First-principles data

- In₄Al₂P₃As₃ in Pmm2, #25, neutral missing indium atom (v(In)) (site 4 of 4), supercell size: 24 atoms, reference: pure elements: PET-OMat-S (machine-learned potential) ΔEf 2.36 eV
- ordered Hf₀.₂₅Zr₀.₇₅O₂ in C222, #21, neutral missing oxygen atom (v(O)) (site 3 of 3), supercell size: 36 atoms, reference: pure elements: HSE06 ΔEf 6.56 eV
- Cd₂Zn₄S₃Te₃ in P3m1, #156, neutral missing sulfur atom (v(S)) (next to 4 Zn), supercell size: 48 atoms, reference: pure elements: PBEsol ΔEf 3.19 eV
- Sc₃Zr₃MnAs₂ in P31m, #157, neutral zirconium interstitial (Zrᵢ), supercell size: 27 atoms, reference: pure elements: HSE06 (remark: doubtful: it includes the strain energy of another functional's geometry) ΔEf 3.14 eV
- ordered PbS₀.₅Se₀.₅ in Pm, #6, neutral missing lead atom (v(Pb)) (site 1 of 6), supercell size: 24 atoms, reference: pure elements: HSE06 (remark: doubtful: it includes the strain energy of another functional's geometry) ΔEf 2.45 eV
- Ti2ZnAl in P4/mmm, neutral Al-on-Zn antisite, 32-atom cell, from the pure elements: PBEsol ΔEf -0.32 eV
- CdZn₃Sn₂O₈ in R-3m, #166, neutral antisite cadmium on the tin sublattice (Cd(Sn)), supercell size: 28 atoms, reference: pure elements: WC (remark: doubtful: it includes the strain energy of another functional's geometry) ΔEf 3.84 eV
- MgAl₁₀O₁₆ in R3m, #160, neutral missing oxygen atom (v(O)) (site 4 of 8), supercell size: 27 atoms, reference: pure elements: MACE-MPA-0 (machine-learned potential) ΔEf 7.73 eV
- Cu₂HgO₄ in I4₁/amd, #141, neutral interstitial hydrogen atom (Hᵢ), supercell size: 28 atoms, reference: pure elements: PBEsol ΔEf -1.07 eV
- V₆Ge₂P in P31m, #157, neutral antisite vanadium on the germanium sublattice, supercell size: 27 atoms, reference: pure elements: r2SCAN+D3(BJ) ΔEf 1.18 eV
- Ca₂RuZn₃ in R-3m, #166, neutral antisite calcium on the ruthenium sublattice (Ca(Ru)), supercell size: 24 atoms, reference: pure elements: PBEsol ΔEf 1.75 eV
- LaIr₂GeSi in I4mm, #107, neutral missing germanium atom (v(Ge)), supercell size: 25 atoms, reference: pure elements: PBEsol ΔEf 2.98 eV